DFT results

crystal, symmetry, theory, result
CaCdF4, Pmmn, PBE, "arithmetic mean of the Voigt and Reuss shear moduli 32.52 GPa; isotropic Young's modulus in the Voigt–Reuss–Hill (VRH) scheme 86.66 GPa; ν (Hill average) 0.333; speed of sound (longitudinal, polycrystalline) 5.338 km s⁻¹; polycrystalline shear wave velocity 2.674 km s⁻¹"
Zr6FeS2, P-62m, MACE-MPA-0 (machine-learned potential), arithmetic mean of the Voigt and Reuss shear moduli 53.70 GPa; isotropic Young's modulus in the Voigt–Reuss–Hill (VRH) scheme 144.1 GPa; C11 195.8 GPa; C12 111.6 GPa; C13 130.6 GPa; C33 239.5 GPa
TiIn3O6, R3, MACE-MPA-0 (machine-learned potential), arithmetic mean of the Voigt and Reuss shear moduli 51.50 GPa; isotropic Young's modulus in the Voigt–Reuss–Hill (VRH) scheme 137.9 GPa; highest Gamma-point phonon wavenumber of the calculated cell 486.8 cm⁻¹; In2O3–Ti2O3 mixing energy (R-3c endmembers as reference) 35.27 meV atom⁻¹
In5GaSe6, Cm, PET-MAD-S 1.6+D3(BJ) (machine-learned potential), arithmetic mean of the Voigt and Reuss shear moduli 15.96 GPa; isotropic Young's modulus in the Voigt–Reuss–Hill (VRH) scheme 40.47 GPa
Sn3S5Se, P3m1, LDA, arithmetic mean of the Voigt and Reuss shear moduli 25.10 GPa; isotropic Young's modulus in the Voigt–Reuss–Hill (VRH) scheme 62.66 GPa; C11 135.9 GPa; C12 36.79 GPa
In5GaPAs5, Cm, SevenNet-l3i5 (machine-learned potential), arithmetic mean of the Voigt and Reuss shear moduli 24.66 GPa; isotropic Young's modulus in the Voigt–Reuss–Hill (VRH) scheme 63.75 GPa; highest Gamma-point phonon wavenumber of the calculated cell 313.6 cm⁻¹
Ti3TaNi2Al6, P2/m, SevenNet-0 (machine-learned potential), arithmetic mean of the Voigt and Reuss shear moduli 30.74 GPa; isotropic Young's modulus in the Voigt–Reuss–Hill (VRH) scheme 86.23 GPa
Cs2LiGaH6, P-3m1, PBEsol, arithmetic mean of the Voigt and Reuss shear moduli 14.69 GPa; isotropic Young's modulus in the Voigt–Reuss–Hill (VRH) scheme 35.58 GPa; C11 41.39 GPa; C12 15.02 GPa; C13 1.36 GPa; C33 67.42 GPa
MgCd2ZnS4, Pm, r2SCAN+D4, arithmetic mean of the Voigt and Reuss shear moduli 20.42 GPa; isotropic Young's modulus in the Voigt–Reuss–Hill (VRH) scheme 55.44 GPa; ν (Hill average) 0.357
CsKPdCl4, Imma, PET-OMAD-S (machine-learned potential), "arithmetic mean of the Voigt and Reuss shear moduli 7.11 GPa; isotropic Young's modulus in the Voigt–Reuss–Hill (VRH) scheme 17.81 GPa; highest Gamma-point phonon wavenumber of the calculated cell 329.1 cm⁻¹; Cs2PdCl4–K2PdCl4 mixing energy (P4/mmm endmembers as reference) 8.156 meV atom⁻¹; ν (Hill average) 0.252; speed of sound (longitudinal, polycrystalline) 2.640 km s⁻¹"
SnSi7C8, Cm, GFN1-xTB (tight binding), arithmetic mean of the Voigt and Reuss shear moduli 125.2 GPa; isotropic Young's modulus in the Voigt–Reuss–Hill (VRH) scheme 310.2 GPa; ν (Hill average) 0.239; empirically predicted hardness H_V 18.90 GPa
InGaSeTe, P3m1, PET-MAD-S 1.6+D3(BJ) (machine-learned potential), arithmetic mean of the Voigt and Reuss shear moduli 16.35 GPa; isotropic Young's modulus in the Voigt–Reuss–Hill (VRH) scheme 40.76 GPa; C11 71.06 GPa; C12 20.76 GPa; C13 10.71 GPa; C33 33.98 GPa
MnVAlB2, C2/m, MACE-MPA-0 (machine-learned potential), "arithmetic mean of the Voigt and Reuss shear moduli 138.1 GPa; isotropic Young's modulus in the Voigt–Reuss–Hill (VRH) scheme 342.5 GPa; highest Gamma-point phonon wavenumber of the calculated cell 816.2 cm⁻¹; Mn2AlB2–V2AlB2 mixing energy (Cmmm endmembers as reference) 30.76 meV atom⁻¹; ν (Hill average) 0.240; speed of sound (longitudinal, polycrystalline) 8.697 km s⁻¹"
NbVAs4, Cm, PET-OMat-S (machine-learned potential), "arithmetic mean of the Voigt and Reuss shear moduli 80.66 GPa; isotropic Young's modulus in the Voigt–Reuss–Hill (VRH) scheme 194.2 GPa; ν (Hill average) 0.204; speed of sound (longitudinal, polycrystalline) 5.554 km s⁻¹; polycrystalline shear wave velocity 3.386 km s⁻¹; elastic Debye temperature θ_D 429.3 K"
Sn2GeN4, P21/m, PBEsol, arithmetic mean of the Voigt and Reuss shear moduli 41.05 GPa; isotropic Young's modulus in the Voigt–Reuss–Hill (VRH) scheme 111.9 GPa; highest Gamma-point phonon wavenumber of the calculated cell 833.9 cm⁻¹; Sn3N4–Ge3N4 mixing energy (P63/m endmembers as reference) 35.76 meV atom⁻¹; ν (Hill average) 0.363; empirically predicted hardness H_V 6.199 GPa
AuCuSn2, Imm2, PET-MAD-S 1.6 (machine-learned potential), arithmetic mean of the Voigt and Reuss shear moduli 27.24 GPa; isotropic Young's modulus in the Voigt–Reuss–Hill (VRH) scheme 73.53 GPa